compound  symmetry  theory  result
CeThN2Te  I4mm  DFT (r2SCAN)  electrons per atom (filled shells, Th 5f) 0.6; band centre from the valence band top (filled shells, Th 5f) -1.74 eV; electrons per atom (filled shells, N 2p) 3.7; band centre from the valence band top (filled shells, N 2p) -2.25 eV; electrons per atom (filled shells, Te 5s) 1.7; band centre from the valence band top (filled shells, Te 5s) -10.23 eV
half-Heusler GdPdBi  -  r²SCAN+rVV10  electrons per atom (filled shells, Gd 5d) 2.1; band centre from the valence band top (filled shells, Gd 5d) -2.77 eV; electrons per atom (filled shells, Gd 4f) 7.1; band centre from the valence band top (filled shells, Gd 4f) -5.78 eV; electrons per atom (filled shells, Pd 4d) 9.3; band centre from the valence band top (filled shells, Pd 4d) -3.69 eV